Relaxed structures from a DFT study of the aqueous equilibrium [Fe(NH2OH)(H2O)5]²⁺ + NH2OH ⇌ [Fe(NH2OH)2(H2O)4]²⁺ + H2O; ligand, in any protonation state: hydroxylamine

They can include metastable forms and fragments. Learned potentials proposed many of the starting structures.

A dissolved species (1 Fe, 14 H, 2 N and 6 O atoms, charge +2, quintet), relaxed in B3LYP-D4 in a continuum of water:
23
pbc="F F F"
Fe -0.255 -0.196 0.293
N 1.711 -0.16 1.344
O 2.439 1.026 1.041
H 2.313 -0.946 1.08
H 1.628 -0.194 2.365
N 0.426 1.791 -1.8
O 0.299 1.661 -0.424
H -0.46 2.108 -2.225
H 1.153 2.484 -2.034
O -0.559 -2.186 1.061
O -2.139 -0.187 -0.792
O -1.267 0.58 2.042
O 0.642 -1.041 -1.534
H 1.825 1.499 0.424
H 0.684 0.882 -2.229
H -1.297 -2.303 1.682
H -0.647 -2.902 0.41
H -2.303 -0.883 -1.449
H -2.961 -0.112 -0.281
H -0.752 1.09 2.687
H -2.096 1.07 1.921
H 0.105 -1.61 -2.11
H 1.51 -1.471 -1.471

A dissolved species (1 Fe, 14 H, 2 N and 6 O atoms, charge +2, quintet), relaxed in B3LYP-D4 in a continuum of water:
23
pbc="F F F"
Fe -0.26 -0.189 0.299
N 1.711 -0.157 1.34
O 2.443 1.026 1.03
H 2.31 -0.946 1.075
H 1.631 -0.188 2.361
N 0.428 1.777 -1.813
O 0.303 1.658 -0.437
H -0.453 2.105 -2.239
H 1.166 2.456 -2.055
O -0.56 -2.178 1.078
O -2.154 -0.185 -0.768
O -1.268 0.607 2.039
O 0.627 -1.054 -1.528
H 1.831 1.497 0.41
H 0.671 0.861 -2.237
H -1.34 -2.312 1.641
H -0.586 -2.893 0.421
H -2.318 -0.886 -1.419
H -2.972 -0.112 -0.252
H -0.738 1.071 2.707
H -2.058 1.155 1.906
H 0.089 -1.635 -2.089
H 1.499 -1.476 -1.47

A dissolved species with 12 outer waters (1 Fe, 38 H, 2 N and 18 O atoms, charge +2, quintet), relaxed in B3LYP-D4 in a continuum of water:
59
pbc="F F F"
Fe -0.151 -0.379 -0.002
N 1.609 -0.292 1.387
O 2.299 0.952 1.259
H 2.302 -1.024 1.204
H 1.351 -0.377 2.375
N 0.817 1.863 -1.756
O 0.434 1.622 -0.437
H -0.024 2.126 -2.321
H 1.52 2.613 -1.802
O -0.31 -2.458 0.532
O -1.813 -0.328 -1.406
O -1.503 0.173 1.597
O 1.025 -0.917 -1.77
H 1.732 1.436 0.591
H 1.209 0.988 -2.156
H -0.741 -2.549 1.421
H 0.585 -2.901 0.599
H -1.774 -1.075 -2.051
H -2.695 -0.282 -0.978
H -1.249 0.941 2.183
H -2.402 0.367 1.234
H 0.493 -1.48 -2.374
H 1.902 -1.353 -1.625
O -0.975 3.625 0.668
H -0.535 4.473 0.51
H -0.413 2.936 0.218
O -3.321 3.091 -0.723
H -2.552 3.371 -0.174
H -2.9 2.825 -1.569
O -1.66 -2.259 2.867
H -1.669 -1.308 2.601
H -1.127 -2.294 3.676
O 1.841 2.192 3.716
H 2.256 3.065 3.795
H 2.138 1.845 2.846
O -3.802 0.595 0.212
H -3.743 1.539 -0.099
H -4.714 0.452 0.504
O -1.776 2.035 -2.814
H -1.994 1.958 -3.755
H -1.864 1.125 -2.438
O -1 -2.296 -3.069
H -1.191 -3.121 -2.552
H -1.237 -2.48 -3.989
O 3.437 -1.965 -1.146
H 3.95 -1.198 -0.776
H 4.004 -2.37 -1.82
O 4.651 0.19 -0.031
H 3.882 0.595 0.429
H 4.933 0.851 -0.682
O 2.093 -3.619 0.572
H 2.664 -3.049 0
H 2.528 -3.632 1.438
O -0.867 2.304 3.086
H -0.897 2.923 2.32
H 0.08 2.291 3.359
O -1.404 -4.268 -1.265
H -2.338 -4.437 -1.069
H -1.097 -3.656 -0.555
